Calculated properties

formula  symmetry  functional  shear modulus [GPa]  Young's modulus [GPa]
LaGdO2  R-3m  r²SCAN  80  196
monoclinic Sm2(CN2)3  C2/m, monoclinic  r²SCAN  40  107
triclinic hafnium tin oxide Hf3SnO8  P-1, triclinic  r²SCAN  81  215
orthorhombic barium zinc chloride BaZnCl4  Pbcn, orthorhombic  r2SCAN+rVV10  11  30